Computed values

PdGa (P213), r2SCAN structure
functional: HSE06 + Boltzmann transport with a constant relaxation time
remark: the same calculation in r2SCAN missed its lab check on Hall coefficients for a constant mean free path
ordinary Hall effect (OHE) coefficient at 295 K (weak field, negative for electrons): 2.90 ×10⁻¹⁰ m³/C

bare ruthenium(0001), FC6H4NH2 adsorbed, A = 1.01 nm² per cell
functional: r2SCAN+rVV10
Δμ_z of the cell on adsorption, with z along the outward normal and positive meaning positive end outward: 0.74 e Å
adsorption-induced work function change: -1.35 eV
zero-point energy correction to the adsorption energy: -0.05 eV
adsorption entropy ΔS_ads at 250 °C and 1 bar, harmonic approximation: -209 J/(mol K)

gaseous SeO2F⁺, singlet, rearranged, cation of: fluorodioxoselenium
functional: ωB97X-D3(BJ)
Hirshfeld charge on Se: 0.98 e
Hirshfeld charge per O atom: 0.01 e
Hirshfeld charge on F: -0.01 e

adsorbed CH3CH2O on Mo(110) with preadsorbed F at 10.7 atoms/nm², in-plane cell area 1.12 nm²
functional: r2SCAN+rVV10//rev-vdW-DF2
remark: the same calculation in rev-vdW-DF2 missed its lab check on clean surfaces; the layer has a lower arrangement that the search missed
formation energy taking CH4(g), H2O(g) and H2(g) as reference states: -0.09 eV
adsorption energy difference from the bare surface (positive if weaker): 0.05 eV

the reactant complex of the gas-phase abstraction MoH2Cp2 + NH2 → MoHCp2 + NH3, doublet
functional: ωB97M-V//ωB97X-D3(BJ)
remark: not checked against measurements
enthalpy minus the summed enthalpies of the isolated reactants, all at 298 K: -14.4 kJ/mol

Cu2O(100) slab with 5.6 bridge-bonded OH per nm² (native Cu oxide model), reaction C6H6N* + H2 → aniline + H* at a full inhibitor layer of aniline (bound by aniline + OH* → C6H6N* + H2O; 4.2 per nm²), A = 1.43 nm² per cell
functional: r2SCAN+rVV10
zero-point energy of the transition state less that of the separated reactants: 0.08 eV

Ga–O bond cleavage in GaF2(H2O)-OGa(OH)2(H2O) (a cluster model of Ga2O3) by HCl in aqueous solution, extra explicit H2O: 3, etchant: 1 mol/L, preassociated, pathway: metal binds incoming ligand first
functional: ωB97M-V/SMD//B3LYP-D4
remark: this method missed its lab check; the change with temperature is unreliable; the metal has fewer neighbors than in many solids, so may react far more easily than its film; the metal may hold too few waters; ωB97M-V's barriers on metals are below measured ones; forms with a further bridge, which can be much lower, were left out
effective activation Gibbs energy at 80 °C (maximum rise above the lowest preceding minimum, reactants included): 43.9 kJ/mol
log10 of the pseudo-first-order Eyring rate constant per bond in s⁻¹ at 80 °C and 1 mol/L preassociated etchant: 6.4

amorphous Ga-Zn-O with Ga:Zn = 1:1, O atom (neighbours Ga at 1.87 Å (which has 4 O), Ga at 1.89 Å (4 O), Zn at 1.90 Å (4 O); 2.84 Å from the defect) at an O vacancy holding one H (charge +1; as H on metal; the missing O was bonded to 3 Ga; nearest metals Ga at 1.7 Å, Ga at 2.0 Å, Ga at 2.7 Å, Zn at 3.2 Å and Zn at 3.2 Å)
functional: LAK on r2SCAN geometries
remark: such values missed their lab check; a learned potential made the glass
nuclear quadrupole coupling constant C_Q of ¹⁷O: 5.50 MHz
quadrupolar asymmetry parameter η_Q: 0.22

tetragonal PbTiO3(001) film (space group P4mm) between two short-circuited RuO2-terminated SrRuO3(001) electrodes, 17-cation-layer film, PbO termination, biaxial epitaxial strain of -3%, SrRuO3 (cubic perovskite) strained to the film lattice, abrupt monodomain model
functional: HSE06 band edges on the r2SCAN+rVV10 line-up
remark: this method missed its lab check; sensitive to spin; carriers spilled into the film in r2SCAN+rVV10, so barriers and fields reflect a pinned band edge, not the interface
n-type SBH (polarization away from the interface): 2.26 eV
electron injection barrier at the electrode to which the polarization points: 0.24 eV
depth of the valence-band maximum below the electrode Fermi level (P away from the interface): 0.72 eV
hole injection barrier at the electrode to which the polarization points: 2.74 eV

the reaction N(CH3)2* → CH3NCH2* + H* on Al-terminated θ-CuAl2(001)
functional: r2SCAN+rVV10//rev-vdW-DF2
remark: not checked against measurements
ΔE of reaction with adsorbates at infinite separation: -0.14 eV

LaNiC2 (Amm2), crystal structure from r²SCAN, cell edges a, b, c in order of increasing length
functional: PBEsol
areal ballistic conductance for transport normal to the (111) plane: 0.495 ×10¹⁵ S/m²

amorphous In-Zn-O with In:Zn = 1:1, O atom (bonded to 2 In and 2 Zn; 3.22 Å from the defect) at an O vacancy (charge 0; the missing O was bonded to 1 In and 3 Zn; nearest metals Zn at 1.5 Å, Zn at 1.7 Å, Zn at 1.7 Å, Zn at 2.7 Å and In at 3.0 Å)
functional: HSE06 on r2SCAN geometries
remark: such values missed their lab check; a learned potential made the glass; it may ionize in a larger cell; includes a lasting rearrangement of the glass
nuclear quadrupole coupling constant C_Q of ¹⁷O: 2.48 MHz